r2SCANh run on Zn2GaPN4 [I-4] finished: formation energy = -0.6 eV/atom